| formula | space group | system | observed | functional | result |
|---|---|---|---|---|---|
| PbSc4S3 | I4/mmm, tetragonal | - | - | r²SCAN+rVV10 | mean surface energy of the equilibrium morphology 0.62 J m⁻²; dominant facet family's share of the equilibrium crystal shape (ECS) area 72 %; flatness of the equilibrium crystal shape 1; elongation of the Wulff shape 1.26; degree of sphericity of the equilibrium crystal habit 0.80; energy of formation of a 5 nm nanocrystal -1.526 eV per atom |
| Zr4Ge4Sb3As | P4mm | - | - | DFT-r2SCAN | bulk modulus 107 GPa |
| La2Ni2S | R-3m, rhombohedral | - | - | DFT-PBEsol | rigidity modulus 30 GPa; Young's modulus of elasticity 81 GPa |
| AgAu2Sc2InO6 | C2/m, monoclinic | - | - | DFT-HSE06 | calculated bandgap 2.72 eV |
| OsAs2Se | P21/c, monoclinic | temperature: 300, doping: 20 | - | a constant relaxation time in r²SCAN with spin-orbit coupling | thermopower at 300 K for electron doping of 10²⁰ cm⁻³ within the constant scattering time approximation -59 μV K⁻¹; CRTA Seebeck coefficient α at a p-type carrier density of 10²⁰ cm⁻³ and 300 K 50 μV K⁻¹ |
| BaSrCa5Bi2SiO6 | Cm, monoclinic | - | - | DFT-r2SCAN | dominant facet family's share of the equilibrium crystal shape (ECS) area 51 % |
| SrB12O19 | Pmn21, orthorhombic | - | - | DFT-r2SCAN | rigidity modulus 153 GPa; Young's modulus of elasticity 350 GPa |
| Fe2As | P4/nmm, tetragonal | - | ordered moment = 2.05 μB (for Fe, 290 K, Fe II site) | DFT-r2SCAN | maximum local magnetic moment 2.94 μ_B; saturation magnetisation μ_0M_s 0.00 T; absolute spin polarisation at the Fermi level 0.00 %; energy advantage of parallel spin alignment over the best alternative arrangement -4.5 meV per magnetic atom |